crystal, case, method, remark, thermodynamic threshold energy at 0 K [eV]
the gas-phase dissociative electron attachment e⁻ + MoO2(OMe)2 → MoO(OMe)2⁻ + O, -, ωB97M-V//ωB97X-D3(BJ), not checked against measurements, 5.25
the gas-phase dissociative ionization e⁻ + Mo(NtBu)2H2 → Mo(NtBu)H2 + NtBu⁺ (rearranged) + 2 e⁻, -, PBE0-D3(BJ)//ωB97X-D3(BJ), not checked against measurements; the double hybrid and the other functionals disagree, 10.83
gas-phase dissociative electron attachment e⁻ + GaMe(OSiH3) → Ga(OSiH3) + CH3⁻, -, CCSD(T)//ωB97X-D3(BJ), not checked against measurements, 0.69
gas-phase electron-impact dissociative ionization SbH2Cl + e⁻ → Cl⁺ + SbH2 + 2e⁻, -, PBE0-D3(BJ)//ωB97X-D3(BJ), not checked against measurements, 16.18
gas-phase dissociative electron attachment e⁻ + Nb(NtBu)H2 → Nb(NtBu)H + H⁻, -, r²SCAN-D4//ωB97X-D3(BJ), not checked against measurements, 2.24
the gas-phase ion-pair formation e⁻ + BF3(PMe3) → BF3⁻ + PMe3⁺ + e⁻, -, r²SCAN-D4//ωB97X-D3(BJ), not checked against measurements, 8.67
dissociative electron attachment to gas-phase Mo(NH2)3 forming NH2⁻ and Mo(NH2)2, -, B2GP-PLYP-D3(BJ)//ωB97X-D3(BJ), not checked against measurements, 2.97
the gas-phase dissociative ionization e⁻ + SnCl2(NH3) → SnCl(NH3) + Cl⁺ + 2 e⁻, -, B2GP-PLYP-D3(BJ)//ωB97X-D3(BJ), not checked against measurements, 17.02
the gas-phase dissociative ionization e⁻ + Zr(CH2tBu)Cl3 → Zr(CH2tBu)Cl2 + Cl⁺ + 2 e⁻, -, B2GP-PLYP-D3(BJ)//ωB97X-D3(BJ), not checked against measurements, 18.06
gas-phase electron-impact dissociative ionization LaCl2I + e⁻ → I⁺ + LaCl2 + 2e⁻, -, CCSD(T)//ωB97X-D3(BJ), "not checked against measurements; includes a large, rough spin-orbit shift", 14.07
the gas-phase dissociative electron attachment e⁻ + Ru(dmbd)(CO)3 → Ru(CO)3⁻ + dmbd, "dmbd: 2,3-dimethylbutadiene", B2GP-PLYP-D3(BJ)//ωB97X-D3(BJ), not checked against measurements, 1.08
H⁻ + ReO2⁺ ion-pair channel of gas-phase ReO2H under electron impact, -, ωB97M-V//ωB97X-D3(BJ), not checked against measurements; a ground state's spin is unsure, 11.91
the gas-phase dissociative electron attachment e⁻ + SF6 → SF5⁻ + F, -, CCSD(T)//ωB97X-D3(BJ), not checked against measurements, 0.47
gas-phase dissociative ionization e⁻ + ScCl3(NHMe2) → ScCl3⁺ + HNMe2 + 2 e⁻, -, PBE0-D3(BJ)//ωB97X-D3(BJ), not checked against measurements, 12.52
gas-phase dissociative ionization e⁻ + iPr → CH3CH⁺ (rearranged) + CH3 + 2 e⁻, parent molecule: isopropyl radical, CCSD(T)//ωB97X-D3(BJ), not checked against measurements, 11.55
the gas-phase dissociative electron attachment e⁻ + HfF4(PMe3) → HfF3(PMe3)⁻ + F, -, PBE0-D3(BJ)//ωB97X-D3(BJ), not checked against measurements, 6.49
gas-phase dissociative electron attachment e⁻ + Si(OMe)3 → Si(OMe)2 + OCH3⁻, -, B2GP-PLYP-D3(BJ)//ωB97X-D3(BJ), not checked against measurements, 1.34
dissociative electron attachment to gas-phase Sn(GeH3)Cl3 forming GeH3⁻ and SnCl3, -, B2GP-PLYP-D3(BJ)//ωB97X-D3(BJ), not checked against measurements, 1.21
gas-phase dissociative electron attachment e⁻ + Al(MeCp)Me2 → Al(MeCp)Me + CH3⁻, -, PBE0-D3(BJ)//ωB97X-D3(BJ), not checked against measurements, 3.23
the gas-phase dissociative electron attachment e⁻ + AsH2Me → AsHMe⁻ + H, -, PBE0-D3(BJ)//ωB97X-D3(BJ), not checked against measurements, 2.16
the gas-phase dissociative electron attachment e⁻ + CClBrI2 → CBrI2⁻ + Cl, -, PBE0-D3(BJ)//ωB97X-D3(BJ), not checked against measurements, 0.47
gas-phase dissociative ionization e⁻ + dmbd → CH3C(CH2)C(CH2)2 + H⁺ + 2 e⁻, "parent molecule: 2,3-dimethyl-1,3-butadiene", B2GP-PLYP-D3(BJ)//ωB97X-D3(BJ), this method's mean absolute error is over its lab check's limit, 17.38
ionizing electron–B(NH3) collision yielding NH3⁺ + B + 2e in the gas phase, -, CCSD(T)//ωB97X-D3(BJ), not checked against measurements; the neutral has a lower form, 10.62
gas-phase dissociative ionization e⁻ + TeH(NEtMe) → TeH + NEtMe⁺ (rearranged) + 2 e⁻, -, PBE0-D3(BJ)//ωB97X-D3(BJ), not checked against measurements, 6.85
gas-phase dissociative electron attachment e⁻ + tBuI → CH3CICH3 + CH3⁻, parent molecule: tert-butyl iodide, CCSD(T)//ωB97X-D3(BJ), not checked against measurements, 3.66
"dissociative (e,2e) ionization of gas-phase SbCl2(NCO) to NCO⁺ and neutral SbCl2", -, B2GP-PLYP-D3(BJ)//ωB97X-D3(BJ), not checked against measurements, 15.18
gas-phase dissociative ionization e⁻ + EtCOOH → CH3CHC(O)OH⁺ + H + 2 e⁻, parent molecule: propionic acid, r²SCAN-D4//ωB97X-D3(BJ), -, 12.26
gas-phase ion-pair formation e⁻ + TaCl4(acac) → TaCl4⁺ + acac⁻ + e⁻, acac: acetylacetonato, B2GP-PLYP-D3(BJ)//ωB97X-D3(BJ), not checked against measurements, 8.85
the gas-phase dissociative ionization e⁻ + MoCl2(NMe2) → MoCl2⁺ + NMe2 + 2 e⁻, -, PBE0-D3(BJ)//ωB97X-D3(BJ), not checked against measurements, 11.96
the gas-phase dissociative ionization e⁻ + AlMe2(dmp) → AlMe2⁺ + dmp + 2 e⁻, dmp: 3-dimethylaminopropyl, ωB97M-V//ωB97X-D3(BJ), not checked against measurements, 10.48
gas-phase dissociative electron attachment e⁻ + Hf(MeCp)2Me(OMe) → Hf(MeCp)2(OMe) + CH3⁻, -, ωB97M-V//ωB97X-D3(BJ), not checked against measurements, 2.81
gas-phase ion-pair formation e⁻ + Et2O → CH3CH2OCH2CH2⁺ (rearranged) + H⁻ + e⁻, parent molecule: diethyl ether, PBE0-D3(BJ)//ωB97X-D3(BJ), not checked against measurements, 9.43